First-principles data

Formula & Space group & Functional & Result \\
\hline
Rb$_3$CuCd$_2$F$_9$ & C2/m, #12 & HSE06 & calculated direct gap E$_g$^dir 4.05 eV \\
Cs$_2$Mg$_3$SnAs$_4$ & Cm, #8 & HSE06 & calculated direct gap E$_g$^dir 0.35 eV; calculated energy gap including spin-orbit interaction 0.28 eV; calculated SOC-corrected minimum direct gap 0.28 eV \\